Computed values

NaBeBO3 in P-1 by r2SCAN → mean Bader basin volume (Na) 8.1 Å³, mean Bader basin volume (Be) 1.4 Å³, mean Bader basin volume (B) 1.6 Å³, mean Bader basin volume (O) 15.8 Å³
In2PtBaGe in I4mm by r2SCAN → mean Bader basin volume (Ba) 26.3 Å³, mean Bader basin volume (Pt) 28.0 Å³, mean Bader basin volume (In) 22.7 Å³, mean Bader basin volume (Ge) 25.4 Å³
CuNi12Mn3 in P4/mmm by r2SCAN → mean Bader basin volume (Mn) 10.0 Å³, mean Bader basin volume (Ni) 11.3 Å³, mean Bader basin volume (Cu) 10.6 Å³
AgSbTe in C2/m by r²SCAN+rVV10 → mean Bader basin volume (Ag) 20.4 Å³, mean Bader basin volume (Sb) 31.0 Å³, mean Bader basin volume (Te) 32.2 Å³
FePdP6 in C2/m by r2SCAN → mean Bader basin volume (Fe) 10.3 Å³, mean Bader basin volume (Pd) 15.8 Å³, mean Bader basin volume (P) 16.2 Å³
Cu2Pt9Pd in P4/mmm by r2SCAN → mean Bader basin volume (Pd) 13.5 Å³, mean Bader basin volume (Pt) 15.9 Å³, mean Bader basin volume (Cu) 9.8 Å³
Al2Ag4MgCa in R-3m by r2SCAN → mean Bader basin volume (Ca) 13.8 Å³, mean Bader basin volume (Mg) 5.7 Å³, mean Bader basin volume (Ag) 25.5 Å³, mean Bader basin volume (Al) 15.3 Å³
Rh6NiFe3 in P2_1/m by r2SCAN → mean Bader basin volume (Fe) 10.2 Å³, mean Bader basin volume (Ni) 10.7 Å³, mean Bader basin volume (Rh) 15.1 Å³